First-principles data

Crystal	Space group	Case	Theory	Remark	Net moment [μB/atom]	expt.
sodium cobalt fluoride (NaCoF3)	Pnma	-	r2SCAN meta-GGA	not the ground state	0.60	-
Fe3Pt2Pd intermetallic	-	slab model of the (101) surface, ~10 Å thick ({301} of the parent tetragonal lattice), outermost Pt replaced by Mn	r2SCAN meta-GGA	-	2.08	-
HfNi5 intermetallic	F-43m	-	HSE12s	-	0.50	-
monoclinic wolframite-type CuWO4(001) surface	-	7.5 Å thick film	r2SCAN meta-GGA	not the ground state	0.17	-
vanadium oxide (VO2)	P-1	-	DFT (PBEsol)	-	0.33	-
Sr2CuP2O8	C2/m	-	HSE06 hybrid DFT	not the ground state	0.08	-
VFe8 intermetallic	I4/mmm	-	r2SCAN meta-GGA	doubtful	1.98	-
Rh2Ni intermetallic	Pmmn	(010) slab, 9.2 Å thick film	HSE06 hybrid DFT	doubtful	1.20	-
manganese cobalt cadmium silicide (MnCoCdSi)	P4mm	-	DFT-LDA	-	0.60	-
Pu2Pt2In intermetallic	P4/mbm	-	WC	not the ground state	2.07	-
Mn5FeNi4 intermetallic	P4/m	-	r2SCAN meta-GGA	-	2.46	-
UPtGa	P-62m	-	PBEsol+SOC	-	0.56	saturation moment per atom = 0.4 μB (Fe2P type, polycrystal, 4.2 K, spontaneous moment)